Task: estimate the PBEsol+DMFT result for a MnGa12(001) slab (space group No. 204) (7.5 Å slab).
Answer: computed energy band gap 0.00 eV

Q: What does HSEsol give for Zr3Co2Cu3 (space group No. 189)?
A: The D(E) averaged from about 0.2 eV below to about 0.2 eV above EF is 0.676 states/eV per atom.

Q: What does DFT (LDA) give for a CoPtNi3(11-20) slab (space group No. 160) (5.1 Å slab)?
A: The electron work function is 4.66 eV.

Q: What does PBEsol+DMFT give for a neutral O vacancy in Ta2VO6 (space group No. 162) (supercell of 27 atoms)?
A: The largest paramagnetic-state d-shell local moment at long times is 2.985 μ_B and the maximum instantaneous local moment of a d shell is 3.065 μ_B.